{"formula": "Ge(100)-(2×1) with SH-Ge-Ge-H dimers, all oriented the same way along the row", "case": "reaction S-H* + WF6 → S-WF5* + HF (first ligand exchange), cell cross-section 1.28 nm² parallel to the surface", "xc": "HSE06-D3(BJ)//r²SCAN+rVV10 with a ωB97M-V cluster correction", "remark": "r2SCAN+rVV10 missed its lab check on barriers", "energy barrier measured from the adsorbed state [eV]": 1.11, "E_TS relative to separated reactants [eV]": 0.75, "barrier for the back reaction of the adsorbed products [eV]": 0.61, "overall barrier height, largest energy difference between any state and a later, higher one, counting desorption [eV]": 1.11}
{"formula": "OH-terminated α-cristobalite SiO2(101) with 4.9 OH nm⁻² as single silanols", "case": "reaction O-AlBr2* + H2O → O-AlBr(OH)* + HBr (co-reactant's ligand exchange; following O-H* + AlBr3 → O-AlBr2* + HBr; the grafted Al is bonded to one O and one OH of the surface), calculated in a cell of 1.63 square nanometers", "xc": "r²SCAN+rVV10", "remark": "this method missed its lab check on barriers; a higher saddle may lie on the way; a lower path may exist; the products lie above the transition state; the saddle covers only part of the step", "reaction barrier with respect to the adsorbed initial state [eV]": 1.14, "TS energy relative to isolated reactants [eV]": 0.04, "largest energy rise from any state to any later state along the reaction coordinate, including product desorption [eV]": 1.65}
{"formula": "Si(110), with one H on each top Si atom", "case": "etch step (*Si)(*SiH)2SiH + H2O(g) + NH3(g) → (*Si)(*SiH)2Si(OH) + H2(g) + NH3(g) (H2O replacing H, with NH3 as the proton's relay), 1.25 nm² cell", "xc": "HSE06-D3(BJ)//r²SCAN+rVV10", "remark": "r2SCAN+rVV10 missed its lab check on barriers", "activation energy E_a with respect to the adsorbed reactant state [eV]": 1.04, "TS energy relative to isolated reactants [eV]": 0.47, "reverse activation energy from an intermediate [eV]": 1.22}